Calculated properties

In2GeTe4 (space group I-42m), electrons
functional: HSE06+SOC
thermopower S with 1e+18 carriers/cm³ at 900 K: -82 μV K⁻¹
thermopower S with 1e+19 carriers/cm³ at 900 K: -143 μV K⁻¹
thermopower S with 1e+20 carriers/cm³ at 900 K: -180 μV K⁻¹
thermopower S with 1e+21 carriers/cm³ at 900 K: -64 μV K⁻¹

rhombohedral B3 Ba3 O9 Y1 (space group R-3, No. 148), positive charge carriers (holes)
functional: HSE06+SOC
remark: The holes are so heavy that they may hop rather than move in bands, which the calculation assumes
thermopower S with 1e+18 carriers/cm³ at 900 K: 816 μV K⁻¹
thermopower S with 1e+19 carriers/cm³ at 900 K: 618 μV K⁻¹
thermopower S with 1e+20 carriers/cm³ at 900 K: 419 μV K⁻¹
thermopower S with 1e+21 carriers/cm³ at 900 K: 218 μV K⁻¹

Cu2MgS2 (space group P-3m1), holes
functional: HSE06+SOC
thermopower S with 1e+18 carriers/cm³ at 900 K: 736 μV K⁻¹
thermopower S with 1e+19 carriers/cm³ at 900 K: 538 μV K⁻¹
thermopower S with 1e+20 carriers/cm³ at 900 K: 344 μV K⁻¹
thermopower S with 1e+21 carriers/cm³ at 900 K: 177 μV K⁻¹

Zn4B6O12S (space group I-43m), electrons
functional: HSE06+SOC
thermopower S with 1e+18 carriers/cm³ at 900 K: -552 μV K⁻¹
thermopower S with 1e+19 carriers/cm³ at 900 K: -355 μV K⁻¹
thermopower S with 1e+20 carriers/cm³ at 900 K: -171 μV K⁻¹

monoclinic C1 F1 N2 Y1 (space group P2<sub>1</sub>/m, No. 11), free carriers (electrons)
functional: HSE06+SOC
thermopower S with 1e+18 carriers/cm³ at 900 K: -665 μV K⁻¹
thermopower S with 1e+19 carriers/cm³ at 900 K: -466 μV K⁻¹
thermopower S with 1e+20 carriers/cm³ at 900 K: -271 μV K⁻¹
thermopower S with 1e+21 carriers/cm³ at 900 K: -99 μV K⁻¹

Ca3Al2O6 (space group I4/mmm), holes
functional: HSE06+SOC
thermopower S with 1e+18 carriers/cm³ at 900 K: 666 μV K⁻¹
thermopower S with 1e+19 carriers/cm³ at 900 K: 468 μV K⁻¹
thermopower S with 1e+20 carriers/cm³ at 900 K: 273 μV K⁻¹
thermopower S with 1e+21 carriers/cm³ at 900 K: 111 μV K⁻¹

cubic Ir2 Se4 Zn1 (space group Fd-3m, No. 227), positive charge carriers (holes)
functional: HSE06+SOC
thermopower S with 1e+18 carriers/cm³ at 900 K: 791 μV K⁻¹
thermopower S with 1e+19 carriers/cm³ at 900 K: 596 μV K⁻¹
thermopower S with 1e+20 carriers/cm³ at 900 K: 398 μV K⁻¹
thermopower S with 1e+21 carriers/cm³ at 900 K: 198 μV K⁻¹

monoclinic Cu2 Hg1 S3 Si1 Te1 (space group Cm, No. 8), positive charge carriers (holes)
functional: r2SCAN+SOC
remark: The undoped crystal's own electrons and holes change the coefficient by 10 μV/K or more up to 10¹⁸ per cm³ at 600 K and up to 10¹⁹ at 900 K, and the second set's often at heavier doping and lower temperature too. Those values, of which some even have their sign reversed, hang on the gap, and on giving electrons and holes the same relaxation time. r2SCAN usually makes a gap too narrow. HSE06 gives these bands a gap of 1.21 eV
thermopower S with 1e+18 carriers/cm³ at 900 K: -165 μV K⁻¹
thermopower S with 1e+19 carriers/cm³ at 900 K: 156 μV K⁻¹
thermopower S with 1e+20 carriers/cm³ at 900 K: 351 μV K⁻¹
thermopower S with 1e+21 carriers/cm³ at 900 K: 174 μV K⁻¹

monoclinic O4 Ta1 Y1 (space group P2<sub>1</sub>/c, No. 14), free carriers (electrons)
functional: HSE06+SOC
thermopower S with 1e+18 carriers/cm³ at 900 K: -658 μV K⁻¹
thermopower S with 1e+19 carriers/cm³ at 900 K: -460 μV K⁻¹
thermopower S with 1e+20 carriers/cm³ at 900 K: -263 μV K⁻¹
thermopower S with 1e+21 carriers/cm³ at 900 K: -81 μV K⁻¹

rhombohedral In2 P2 Sr1 (space group R-3m, No. 166), free carriers (electrons)
functional: HSE06+SOC
thermopower S with 1e+18 carriers/cm³ at 900 K: -502 μV K⁻¹
thermopower S with 1e+19 carriers/cm³ at 900 K: -334 μV K⁻¹
thermopower S with 1e+20 carriers/cm³ at 900 K: -243 μV K⁻¹
thermopower S with 1e+21 carriers/cm³ at 900 K: -131 μV K⁻¹

cubic Ba1 Mg1 O6 Sr1 Te1 (space group F-43m, No. 216), positive charge carriers (holes)
functional: r2SCAN+SOC
thermopower S with 1e+18 carriers/cm³ at 900 K: 841 μV K⁻¹
thermopower S with 1e+19 carriers/cm³ at 900 K: 643 μV K⁻¹
thermopower S with 1e+20 carriers/cm³ at 900 K: 445 μV K⁻¹
thermopower S with 1e+21 carriers/cm³ at 900 K: 247 μV K⁻¹

monoclinic Bi1 Ir1 P1 (space group P2<sub>1</sub>/c, No. 14), positive charge carriers (holes)
functional: HSE06+SOC
thermopower S with 1e+18 carriers/cm³ at 900 K: 53 μV K⁻¹
thermopower S with 1e+19 carriers/cm³ at 900 K: 212 μV K⁻¹
thermopower S with 1e+20 carriers/cm³ at 900 K: 266 μV K⁻¹
thermopower S with 1e+21 carriers/cm³ at 900 K: 111 μV K⁻¹

orthorhombic As2 Ba1 Mg1 Sr1 (space group Cmc2<sub>1</sub>, No. 36), positive charge carriers (holes)
functional: HSE06+SOC
thermopower S with 1e+18 carriers/cm³ at 900 K: 647 μV K⁻¹
thermopower S with 1e+19 carriers/cm³ at 900 K: 450 μV K⁻¹
thermopower S with 1e+20 carriers/cm³ at 900 K: 261 μV K⁻¹
thermopower S with 1e+21 carriers/cm³ at 900 K: 105 μV K⁻¹

high-pressure orthorhombic FeP<sub>4</sub>, positive charge carriers (holes)
functional: r2SCAN+SOC
remark: The undoped crystal's own electrons and holes change the coefficient by 10 μV/K or more up to 10¹⁸ per cm³ at 900 K, and the second set's often at heavier doping and lower temperature too. Those values hang on the gap, and on giving electrons and holes the same relaxation time. r2SCAN usually makes a gap too narrow. HSE06 gives these bands a gap of 1.81 eV
thermopower S with 1e+18 carriers/cm³ at 900 K: 493 μV K⁻¹
thermopower S with 1e+19 carriers/cm³ at 900 K: 535 μV K⁻¹
thermopower S with 1e+20 carriers/cm³ at 900 K: 342 μV K⁻¹
thermopower S with 1e+21 carriers/cm³ at 900 K: 161 μV K⁻¹

tetragonal Ag1 Hg2 In1 S4 (space group I-42m, No. 121), positive charge carriers (holes)
functional: HSE06+SOC
thermopower S with 1e+18 carriers/cm³ at 900 K: 612 μV K⁻¹
thermopower S with 1e+19 carriers/cm³ at 900 K: 522 μV K⁻¹
thermopower S with 1e+20 carriers/cm³ at 900 K: 328 μV K⁻¹
thermopower S with 1e+21 carriers/cm³ at 900 K: 150 μV K⁻¹

rhombohedral B3 Be3 F4 Na1 O9 Sr3 (space group R3m, No. 160), free carriers (electrons)
functional: HSE06+SOC
thermopower S with 1e+18 carriers/cm³ at 900 K: -555 μV K⁻¹
thermopower S with 1e+19 carriers/cm³ at 900 K: -358 μV K⁻¹
thermopower S with 1e+20 carriers/cm³ at 900 K: -173 μV K⁻¹